Calculations on the reaction [C2H3O2]* + WF6 → F* + [C2H3O2]WF5 at a full inhibitor layer of acetic acid (bound by AcOH + NH2* → C2H3O2* + NH3; 4.3 per nm²), less one molecule per cell, on amorphous Si3N4 with 4.3 NH2 and 4.3 NH per nm² (1.16 nm² cell) with optB88-vdW//r²SCAN+rVV10 (remark: not checked against measurements; a higher saddle may lie on the way; an unconfirmed saddle; its edge-sharing tetrahedra may be unusually reactive; one patch of a glass that a learned potential made; the slab has a lower form) yield a transition-state energy (relative to the separated reactants) of 0.84 eV and an activation barrier (from the adsorbed state) of 1.57 eV.
With HSE06-D3(BJ)//r²SCAN+rVV10, we obtain for the reaction O-H* + MoOCl4 → O-MoOCl3* + HCl at a full inhibitor layer of ethanol (bound by EtOH + OH* → C2H5O* + H2O; 5.4 per nm²) on amorphous Al2O3 with 7.2 OH per nm² (1.11 nm² cell) (remark: not checked against measurements; an unconfirmed saddle; one patch of a glass that a learned potential made; the slab has a lower form) a transition-state energy (relative to the separated reactants) of -0.01 eV, an activation barrier (from the adsorbed state) of 0.52 eV and a shift of the transition-state energy by the inhibitor (inhibited less uninhibited surface, each at its best site) of 1.37 eV.
With optB88-vdW//r²SCAN+rVV10, we obtain for the reaction O-H* + Ru(EtCp)2 → O-Ru(EtCp)* + EtCpH (Ru(EtCp)2 = bis(ethylcyclopentadienyl)ruthenium) at a full inhibitor layer of (dimethylamino)trimethylsilane (bound by SiMe3(NMe2) + H* → SiC3H9* + C2H7N; 2.5 per nm²), less one molecule per cell, on OH-terminated α-cristobalite SiO2(101) (single silanols, 4.9 OH/nm²) (lateral cell area: 1.63 nm²) (remark: not checked against measurements; from a constrained structure, not a true saddle) a transition-state energy (relative to the separated reactants) of 1.20 eV and an activation barrier (from the adsorbed state) of 2.31 eV.
Calculations on the reaction Zr(NMe2)4 → C8H23N4Zr* + H* (by C-H scission; Zr(NMe2)4 = tetrakis(dimethylamido)zirconium) at a full inhibitor layer of (dimethylamino)trimethylsilane (bound by SiMe3(NMe2) → SiC5H14N* + ½ H2; 2.0 per nm²) on bare W(110) (1.48 nm² cell) with optB88-vdW//r²SCAN+rVV10 (remark: not checked against measurements; an unconfirmed saddle; the inhibitors move aside, over an unknown barrier) yield a transition-state energy (relative to the separated reactants) of 0.08 eV, an activation barrier (from the adsorbed state) of 0.98 eV and a shift of the transition-state energy by the inhibitor (inhibited less uninhibited surface, each at its best site) of 3.17 eV.
Calculations on the reaction Si-O + H2O → Si-OH + H-O of one molecule with one Si-O bond in amorphous Zn2SiO4 (at one 1.66 Å bond picked as typical, with the attacked Si bonded to 4 O, and the leaving O to 2 Si and 1 Zn at angles of 120° and 121° to the bond) with rev-vdW-DF2 on r²SCAN+rVV10 geometries (remark: barely checked against measurements; a learned potential made the glass; other bonds change too; probably about 0.2 eV too low, to judge by coupled cluster on molecules; the search is unsure in glasses with a metal; the highest of 2 saddles; includes a lasting rearrangement of the glass) yield a transition-state energy (relative to the free gas and the empty glass) of 1.61 eV.
Calculations on the reaction Si-N + HF → Si-F + H-N of one molecule with one Si-N bond in a-SiOCN (11 at.% H, Si40O40N18C10H14 supercell) (average of 2 typical bonds) with r²SCAN on r²SCAN+rVV10 geometries (remark: barely checked against measurements; the glass is a bond-switching model; probably about 0.2 eV too low, to judge by coupled cluster on molecules; the molecule may have easier ways to react; at some sites the attacked bond doesn't fully break) yield a transition-state energy (relative to the free gas and the empty glass) of 1.29 eV and an activation barrier (from the molecule's lowest state beside the bond) of 1.52 eV.
With ωB97M-V//r²SCAN+rVV10 with a CCSD(T) cluster correction, we obtain for the reaction Cl* + GeH4 → H* + GeH3Cl on Si(100)-2×1:Cl, with a single Cl on every dimer atom (lateral cell area: 1.18 nm²) (remark: r2SCAN+rVV10 missed its lab check on barriers) a transition-state energy (relative to the separated reactants) of 1.64 eV.
Calculations on the reaction Hf(NMe2)4 → Hf(NMe2)3* + NMe2* (Hf(NMe2)4 = tetrakis(dimethylamido)hafnium) at a full inhibitor layer of butanethiol (bound by BuSH → C4H9S* + H*; 5.1 per nm²) on bare C54-TiSi2(001) (1.57 nm² cell) with r²SCAN+rVV10 (remark: not checked against measurements; a surface atom is drawn up, over an unknown barrier; from a constrained structure, not a true saddle; includes a rearrangement of the surface; other bonds change too; the inhibitors move aside, over an unknown barrier; the slab has a lower form) yield a transition-state energy (relative to the separated reactants) of 3.10 eV, an activation barrier (from the adsorbed state) of 3.69 eV and a shift of the transition-state energy by the inhibitor (inhibited less uninhibited surface, each at its best site) of 5.92 eV.
Calculations on the reaction Si-O + HF → Si-F + H-O of one molecule with one Si-O bond in amorphous Si2N2O (mean over 3 typical bonds) with PBE0-D3(BJ) on r²SCAN+rVV10 geometries (remark: barely checked against measurements; a learned potential made the glass; probably about 0.2 eV too low, to judge by coupled cluster on molecules; at some sites the attacked bond doesn't fully break; at some sites a higher saddle may lie on the way) yield a transition-state energy (relative to the free gas and the empty glass) of 1.68 eV and an activation barrier (from the molecule's lowest state beside the bond) of 1.73 eV.
With optB88-vdW//r²SCAN+rVV10, we obtain for the reaction MoCl5 → MoCl4* + Cl* at a full inhibitor layer of 3-hexyne (bound by hexyne → C6H9* + ½ H2; 3.4 per nm²) on clean Co(0001) (lateral cell area: 1.47 nm²) (remark: not checked against measurements; from a constrained structure, not a true saddle) a transition-state energy (relative to the separated reactants) of -1.17 eV.
With optB88-vdW//r²SCAN+rVV10, we obtain for the reaction Ru(tmm)(CO)3 → Ru(tmm)(CO)2* + CO* (Ru(tmm)(CO)3 = tricarbonyl(trimethylenemethane)ruthenium) at a full inhibitor layer of 1,2,4-triazole (bound by triazole → C2H2N3* + ½ H2; 5.6 per nm²) on pristine (100) surface of TiN (lateral cell area: 1.78 nm²) (remark: not checked against measurements; from a constrained structure, not a true saddle) a transition-state energy (relative to the separated reactants) of 3.47 eV, an activation barrier (from the adsorbed state) of 4.21 eV and a shift of the transition-state energy by the inhibitor (inhibited less uninhibited surface, each at its best site) of 4.04 eV.
With rev-vdW-DF2 on r²SCAN+rVV10 geometries, we obtain for the reaction Si-O + H2O → Si-OH + H-O of one molecule with one Si-O bond in amorphous SiO2 with one OH group to six Si (modelled as Si36O75H6) (lowest found in a search over such bonds) (remark: barely checked against measurements; the glass is a bond-switching model; probably about 0.2 eV too low, to judge by coupled cluster on molecules) a transition-state energy (relative to the free gas and the empty glass) of 0.40 eV.
With rev-vdW-DF2//r²SCAN+rVV10, we obtain for the reaction OH* + BuSH → SBu* + H2O (BuSH = butanethiol) on wurtzite CoO(0001) with 5.7 bridging OH per nm² (a model of cobalt's native oxide) (1.40 nm² cell) (remark: r2SCAN+rVV10 missed its lab check on barriers; this method nearly closes the oxide's gap) a transition-state energy (relative to the separated reactants) of -0.95 eV.
With rev-vdW-DF2//r²SCAN+rVV10, we obtain for the reaction [C6H6N]* + Hf(OiPr)4 → OiPr* + [C6H6N]Hf(OiPr)3 (Hf(OiPr)4 = tetraisopropoxohafnium) at a full inhibitor layer of aniline (bound by aniline → C6H6N* + ½ H2; 5.4 per nm²), less one molecule per cell, on clean Cu(111) (lateral cell area: 1.48 nm²) (remark: not checked against measurements; a surface atom is drawn up, over an unknown barrier; an inhibitor lifts off the surface, over an unknown barrier; from a constrained structure, not a true saddle) a transition-state energy (relative to the separated reactants) of 2.06 eV and an activation barrier (from the adsorbed state) of 2.85 eV.
With PBE0-D3(BJ) on r²SCAN+rVV10 geometries, we obtain for the reaction Si-O + H2 → Si-H + H-O of one molecule with one Si-O bond in phosphosilicate glass with one P to eight Si (modelled as Si32P4O74) (lowest found in a search over such bonds) (remark: barely checked against measurements; the glass is a bond-switching model; probably about 0.2 eV too low, to judge by coupled cluster on molecules) a transition-state energy (relative to the free gas and the empty glass) of 1.98 eV.
With rev-vdW-DF2//r²SCAN+rVV10, we obtain for the reaction Ta(NMe2)5 → Ta(NMe2)4* + NMe2* (Ta(NMe2)5 = pentakis(dimethylamido)tantalum) at a full inhibitor layer of acetylacetone (enol) (bound by Hacac → C5H7O2* + ½ H2; 2.5 per nm²) on clean Ru(0001) (lateral cell area: 1.57 nm²) (remark: not checked against measurements; from a constrained structure, not a true saddle; the inhibitors move aside, over an unknown barrier) a transition-state energy (relative to the separated reactants) of 1.94 eV, an activation barrier (from the adsorbed state) of 2.85 eV and a shift of the transition-state energy by the inhibitor (inhibited less uninhibited surface, each at its best site) of 3.54 eV.
With HSE06-D3(BJ)//r²SCAN+rVV10, we obtain for the reaction O-H* + Ru(PhEt)(Et-chd) → O-Ru(PhEt)(Et-chd·H)* (Ru(PhEt)(Et-chd) = (1-ethyl-1,4-cyclohexadiene)(ethylbenzene)ruthenium) on amorphous TiO2 with 4.1 OH per nm² (1.46 nm² cell) (remark: r2SCAN+rVV10 missed its lab check on barriers; a higher saddle may lie on the way; a lower path may exist; one patch of a glass that a learned potential made; the saddle covers only part of the step) a transition-state energy (relative to the separated reactants) of -0.85 eV.
Calculations on the reaction Hf(NEtMe)4 → HfC12H32N4(H)* (in which the surface's O-H bond parts, with what it took from the surface in brackets; Hf(NEtMe)4 = tetrakis(ethylmethylamido)hafnium) at a full inhibitor layer of bis(dimethylamino)dimethylsilane (bound by SiMe2(NMe2)2 + H* → SiC4H12N* + C2H7N; 1.7 per nm²) on non-crystalline HfO2 with 6.7 surface OH groups per square nanometer (lateral cell area: 1.19 nm²) with HSE06-D3(BJ)//r²SCAN+rVV10 (remark: not checked against measurements; one patch of a glass that a learned potential made) yield a transition-state energy (relative to the separated reactants) of -0.55 eV, an activation barrier (from the adsorbed state) of 0.59 eV and a shift of the transition-state energy by the inhibitor (inhibited less uninhibited surface, each at its best site) of 1.21 eV.
Calculations on the reaction Hf(MeCp)2Me(OMe) → Hf(MeCp)2Me* + OMe* (Hf(MeCp)2Me(OMe) = methoxo(methyl)bis(methylcyclopentadienyl)hafnium) on bare Mo(110) (1.12 nm² cell) with optB88-vdW//r²SCAN+rVV10 (remark: r2SCAN+rVV10 missed its lab check on barriers; a higher saddle may lie on the way; crowded by its periodic images) yield a transition-state energy (relative to the separated reactants) of -1.64 eV.
Calculations on the reaction Al-O + H2O → Al-OH + H-O of one molecule with one Al-O bond in amorphous Zr2Al2O7 (at one 1.81 Å bond picked for a low transition state, with the attacked Al bonded to 5 O, and the leaving O to 1 Al and 2 Zr at angles of 101° and 125° to the bond) with r²SCAN on r²SCAN+rVV10 geometries (remark: barely checked against measurements; a learned potential made the glass; other bonds change too; probably about 0.2 eV too low, to judge by coupled cluster on molecules; the search is unsure in glasses with a metal; the attacked bond doesn't fully break) yield a transition-state energy (relative to the free gas and the empty glass) of 0.46 eV and an activation barrier (from the molecule's lowest state beside the bond) of 0.17 eV.
With r²SCAN+rVV10, we obtain for the reaction Si-H + HF → Si-F + H2 of one molecule with one Si-H bond in a-SiN:H with 20 at.% H (Si44N62H26 model) (at one 1.48 Å bond selected for a low transition-state energy, attacked Si coordinated by H (1.48 Å) and three N (1.71, 1.76 and 1.79 Å), leaving H by 1 Si) (remark: barely checked against measurements; the glass is a bond-switching model; other bonds change too; probably about 0.2 eV too low, to judge by coupled cluster on molecules; the highest of 2 saddles; a higher saddle may lie on the way) a transition-state energy (relative to the free gas and the empty glass) of 0.86 eV and an activation barrier (from the molecule's lowest state beside the bond) of 1.79 eV.